Simulation summary

SrMgF4 (strontium magnesium fluoride) (#123) was studied in DFT-HSE06, where its calculated E_g (direct) equals 8.104 eV. TiGe (#216) was studied in DFT-HSE06, where its calculated E_g (direct) equals 0.747 eV. Within DFT-HSE06, ordered Zr0.25Hf0.75O2 (#10) is found to have a calculated E_g (direct) of 5.533 eV. In2GaN3 (#44) was studied in DFT-HSE06, where its calculated E_g (direct) equals 1.077 eV. Within DFT-r2SCAN, ordered Sn0.5Ge0.5O (#129) is found to have a calculated E_g (direct) of 2.264 eV. A two-dimensional crystal of ordered CdS0.5Se0.5 was studied in DFT-PBEsol, where its calculated E_g (direct) equals 1.775 eV. Within DFT-r2SCAN, ScCl3 (R-3) is found to have a calculated E_g (direct) of 4.191 eV. Bi2TeO6 (Cmce) was studied in DFT-PBEsol, where its calculated E_g (direct) equals 1.339 eV.